compound, symmetry, method, energy of formation [eV/atom]
SrHN, "I4mm, tetragonal", PET-OMAD-S (machine-learned potential), -0.76
Mo2Cr2CN3, "P3m1, trigonal", PBEsol, -0.53
Zr2MoGe2, "P4/mbm, tetragonal", PBEsol, -0.76
Hf6CN, P312, PBEsol, -0.76